Calculations on ReO3 in P6/mmm with DFT (PBE) yield a shear modulus of elasticity of 112 GPa and a modulus of elasticity of 279 GPa. As measured, ReO3 (cubic, Pm-3m) has a shear modulus of 125.76 GPa (293 K, Hill average from single-crystal elastic constants, resonance).
With DFT (r2SCAN), we obtain for CsGdPt6Be2 in P6/mmm a shear modulus of elasticity of 27 GPa and a modulus of elasticity of 68 GPa.
With DFT (r2SCAN), we obtain for BaGd2PdO5 in P4/mbm a shear modulus of elasticity of 65 GPa and a modulus of elasticity of 170 GPa.
Calculations on Ca2AuSb in Fm-3m (no spin) with r2SCAN+rVV10 yield a shear modulus of elasticity of 31 GPa and a modulus of elasticity of 77 GPa.
With DFT (r2SCAN), we obtain for TiMoAs2 in Pmc21 a shear modulus of elasticity of 86 GPa and a modulus of elasticity of 215 GPa.
With DFT (r2SCAN), we obtain for ZrTe in P-6m2 a shear modulus of elasticity of 58.8 GPa and a modulus of elasticity of 147 GPa.
With DFT (r2SCAN), we obtain for U2ReOs2 in Cmcm a shear modulus of elasticity of 92 GPa and a modulus of elasticity of 241 GPa.
Calculations on Ba4GeSiO4 in Pmn21 with DFT (r2SCAN) yield a shear modulus of elasticity of 23 GPa and a modulus of elasticity of 58 GPa.
Calculations on θ-TaN in P-6m2 with DFT (r2SCAN) yield a shear modulus of elasticity of 258.1 GPa and a modulus of elasticity of 625 GPa. Experiment gives TaN (hexagonal) a Young's modulus of 590 GPa.
With r2SCAN+rVV10, we obtain for RbTlBr4 in I41/a a shear modulus of elasticity of 5 GPa and a modulus of elasticity of 12 GPa.
Calculations on HgCo2O4 in Fd-3m (NM calculation) with DFT (r2SCAN) yield a shear modulus of elasticity of 51 GPa and a modulus of elasticity of 141 GPa.
With DFT (r2SCAN), we obtain for Nb3Ge2 in P4/mbm a shear modulus of elasticity of 99 GPa and a modulus of elasticity of 252 GPa.
Calculations on V3Ru3Ir2 in Cmmm with DFT (r2SCAN) yield a shear modulus of elasticity of 145 GPa and a modulus of elasticity of 374 GPa.
Calculations on Ti3CN in Imm2 with DFT (r2SCAN) yield a shear modulus of elasticity of 142 GPa and a modulus of elasticity of 344 GPa.
Calculations on CsHf3TlBi4 in P6/mmm (NM calculation) with DFT (r2SCAN) yield a shear modulus of elasticity of 3 GPa and a modulus of elasticity of 10 GPa.
Calculations on V3OS in Cmcm with DFT (PBE) yield a shear modulus of elasticity of 59 GPa and a modulus of elasticity of 163 GPa.